Calculated properties

crystal & space group & system & functional & remark & result \\
\hline
calcium nickel sulfide (Ca4NiS6) & R-3c & - & DFT (PBEsol) & doubtful: the gap is so narrow that the bands may be inverted & hole effective mass (harmonic mean over directions) 0.605 m_0 \\
ordered ZrIBr0.75Cl0.25 & P1 & - & rVV10 & - & hole effective mass (harmonic mean over directions) 0.933 m_0; shear modulus (VRH average) 15.24 GPa; aggregate Young's modulus Y (VRH) 38.42 GPa; max. Γ phonon freq. (computed cell) 276.6 cm⁻¹; E_mix (ref. ZrICl and ZrIBr, both Cm) 1.074 meV/atom; Poisson's ratio (Voigt–Reuss–Hill average) 0.261 \\
tin lead oxide (Sn3Pb3O8) & Pm & - & r2SCAN meta-GGA & doubtful: the gap is so narrow that the bands may be inverted & hole effective mass (harmonic mean over directions) 0.993 m_0 \\
Al5P2AsSb2 & Imm2 & - & TASK & - & hole effective mass (harmonic mean over directions) 0.324 m_0 \\
BaVAsO6 & P312 & - & DFT (PBEsol) & - & hole effective mass (harmonic mean over directions) 1.946 m_0; shear modulus (VRH average) 41.15 GPa; aggregate Young's modulus Y (VRH) 109.5 GPa; C11 220.1 GPa; C12 116.5 GPa \\
Cd4S3Te & Cm & - & DFT-LDA & doubtful: the gap is so narrow that the bands may be inverted & hole effective mass (harmonic mean over directions) 0.166 m_0 \\
Cs3RbAu4O4 & Imm2 & - & DFT (PBEsol) & doubtful & hole effective mass (harmonic mean over directions) 4.482 m_0 \\
HRhS2 & Pmn21 & two-dimensional crystal, 3 layers & DFT-LDA & doubtful & hole effective mass (harmonic mean over directions) 0.952 m_0 \\